Calculated properties

Calculations on CrB4 in Immm (r2SCAN structure, axes a < b < c) with r²SCAN + Boltzmann transport with a constant mean free path (remark: this method missed its lab check; the lattice has imaginary phonons at 295 K in one or more functionals; the bands' parts of the mean Hall coefficient nearly cancel, so unequal scattering could change even its sign; so anisotropic that a polycrystal's value can lie far from the mean) yield an apparent charge-carrier density from the modulus of the mean Hall constant at 295 K of 1.03 ×10²² cm⁻³ and a Hall mobility at 295 K divided by the mean free path in nm of 1.61 cm² V⁻¹ s⁻¹.
Calculations on LaNi$_9$Si$_2$ in I4$_1$/amd (r2SCAN-relaxed structure) with PBEsol + Boltzmann transport with a constant mean free path (remark: the same calculation in r2SCAN missed its lab check; so anisotropic that a polycrystal's value can lie far from the mean) yield an apparent charge-carrier density from the modulus of the mean Hall constant at 295 K of 18.5 ×10²² cm⁻³ and a Hall mobility at 295 K divided by the mean free path in nm of 0.177 cm² V⁻¹ s⁻¹.
Calculations on Zr$_2$Ni$_7$ in C2/m (r2SCAN-relaxed structure, a < c < b) with r²SCAN + spin-orbit coupling + Boltzmann transport with a constant mean free path (remark: the same calculation in r2SCAN missed its lab check) yield an apparent charge-carrier density from the modulus of the mean Hall constant at 295 K of 5.31 ×10²² cm⁻³ and a Hall mobility at 295 K divided by the mean free path in nm of 0.888 cm² V⁻¹ s⁻¹.
Calculations on Chevrel phase LiMo$_6$Se$_8$ in R-3 (r2SCAN-relaxed structure) with HSE06 + Boltzmann transport with a constant mean free path (remark: the same calculation in r2SCAN missed its lab check; the mean Hall coefficient's sign depends on the scattering that is assumed) yield an apparent charge-carrier density from the modulus of the mean Hall constant at 295 K of 0.604 ×10²² cm⁻³ and a Hall mobility at 295 K divided by the mean free path in nm of 2.22 cm² V⁻¹ s⁻¹.
With PBEsol + Boltzmann transport with a constant mean free path, we obtain for Y$_2$CoGa$_8$ in P4/mmm (r2SCAN-relaxed structure) (remark: the same calculation in r2SCAN missed its lab check; so anisotropic that a polycrystal's value can lie far from the mean) an apparent charge-carrier density from the modulus of the mean Hall constant at 295 K of 2.12 ×10²² cm⁻³ and a Hall mobility at 295 K divided by the mean free path in nm of 2.06 cm² V⁻¹ s⁻¹.
Calculations on LaCuAl$_3$ in I4mm (r2SCAN-relaxed structure) with PBEsol + Boltzmann transport with a constant mean free path (remark: the same calculation in r2SCAN missed its lab check) yield an apparent charge-carrier density from the modulus of the mean Hall constant at 295 K of 1.46 ×10²² cm⁻³ and a Hall mobility at 295 K divided by the mean free path in nm of 2.11 cm² V⁻¹ s⁻¹.
With r²SCAN + spin-orbit coupling + Boltzmann transport with a constant mean free path, we obtain for Nb3Ga2 in P4/mbm (r2SCAN structure) (remark: the same calculation in r2SCAN missed its lab check; so anisotropic that a polycrystal's value can lie far from the mean) an apparent charge-carrier density from the modulus of the mean Hall constant at 295 K of 2.09 ×10²² cm⁻³ and a Hall mobility at 295 K divided by the mean free path in nm of 1.64 cm² V⁻¹ s⁻¹.
Calculations on Hf$_2$Co in Fd-3m (r2SCAN-relaxed structure) with r²SCAN + Boltzmann transport with a constant mean free path (remark: this method missed its lab check; the bands' parts of the mean Hall coefficient nearly cancel, so unequal scattering could change even its sign) yield an apparent charge-carrier density from the modulus of the mean Hall constant at 295 K of 3.54 ×10²² cm⁻³ and a Hall mobility at 295 K divided by the mean free path in nm of 0.688 cm² V⁻¹ s⁻¹.
With LAK + Boltzmann transport with a constant mean free path, we obtain for L21 Ni$_2$TaGa (r2SCAN-relaxed structure) (remark: the same calculation in r2SCAN missed its lab check; the lattice has imaginary phonons at 295 K in one or more functionals) an apparent charge-carrier density from the modulus of the mean Hall constant at 295 K of 2.11 ×10²² cm⁻³ and a Hall mobility at 295 K divided by the mean free path in nm of 2.37 cm² V⁻¹ s⁻¹.
With LAK + Boltzmann transport with a constant mean free path, we obtain for Hg$_3$Tl in Pm-3m (r2SCAN-relaxed structure) (remark: the same calculation in r2SCAN missed its lab check) an apparent charge-carrier density from the modulus of the mean Hall constant at 295 K of 0.990 ×10²² cm⁻³ and a Hall mobility at 295 K divided by the mean free path in nm of 4.32 cm² V⁻¹ s⁻¹.
With r²SCAN + Boltzmann transport with a constant mean free path, we obtain for hafnium lead carbide in P6$_3$/mmc (r2SCAN-relaxed structure) (remark: this method missed its lab check; so anisotropic that a polycrystal's value can lie far from the mean) an apparent charge-carrier density from the modulus of the mean Hall constant at 295 K of 3.87 ×10²² cm⁻³ and a Hall mobility at 295 K divided by the mean free path in nm of 1.22 cm² V⁻¹ s⁻¹.
Calculations on ThCr2Si2-type BaRu$_2$As$_2$ in I4/mmm (r2SCAN-relaxed structure) with LAK + Boltzmann transport with a constant mean free path (remark: the same calculation in r2SCAN missed its lab check) yield an apparent charge-carrier density from the modulus of the mean Hall constant at 295 K of 2.17 ×10²² cm⁻³ and a Hall mobility at 295 K divided by the mean free path in nm of 1.08 cm² V⁻¹ s⁻¹.
Calculations on Ni$_5$Ge$_3$ in C2/c (crystal structure from r²SCAN, lattice constants ordered c < b < a) with PBEsol + Boltzmann transport with a constant mean free path (remark: the same calculation in r2SCAN missed its lab check) yield an apparent charge-carrier density from the modulus of the mean Hall constant at 295 K of 11.6 ×10²² cm⁻³ and a Hall mobility at 295 K divided by the mean free path in nm of 0.388 cm² V⁻¹ s⁻¹.
Calculations on CaIrIn4 in Pmma (r2SCAN structure, axes b < c < a) with HSE06 + Boltzmann transport with a constant mean free path (remark: the same calculation in r2SCAN missed its lab check) yield an apparent charge-carrier density from the modulus of the mean Hall constant at 295 K of 0.936 ×10²² cm⁻³ and a Hall mobility at 295 K divided by the mean free path in nm of 2.23 cm² V⁻¹ s⁻¹.
Calculations on LiYCu$_2$P$_2$ in P-3m1 (r2SCAN-relaxed structure) with HSE06 + Boltzmann transport with a constant mean free path (remark: the same calculation in r2SCAN missed its lab check; its Fermi surface is small, so slight doping could change this greatly) yield an apparent charge-carrier density from the modulus of the mean Hall constant at 295 K of 0.155 ×10²² cm⁻³ and a Hall mobility at 295 K divided by the mean free path in nm of 2.61 cm² V⁻¹ s⁻¹.
Calculations on β-Ta2H in C222 (r2SCAN structure, axes a < b < c) with PBEsol + Boltzmann transport with a constant mean free path (remark: the same calculation in r2SCAN missed its lab check) yield an apparent charge-carrier density from the modulus of the mean Hall constant at 295 K of 3.62 ×10²² cm⁻³ and a Hall mobility at 295 K divided by the mean free path in nm of 1.95 cm² V⁻¹ s⁻¹.